Calculated properties

We ran DFT (PBEsol) on orthorhombic HfGe2SiO8 (space group No. 35) and found that its formation energy is -2.34 eV per atom.

When tetragonal ordered Na0.5Li0.5BiSe2 (space group No. 99) is calculated with WC (remark: doubtful: it includes the strain energy of another functional's geometry), the formation energy is -0.65 eV per atom.

We ran PET-MAD-S 1.6 (machine-learned potential) on rhombohedral Ti4HfCN4 (space group No. 160) and found that its formation energy is -1.81 eV per atom.

When stishovite (silica) (space group No. 136) is calculated with WC (remark: doubtful: it includes the strain energy of another functional's geometry), the formation energy is -2.71 eV per atom. Experiment gives SiO2 (P42/mnm) a formation enthalpy of -874.4 kJ/mol (stishovite, 298 K).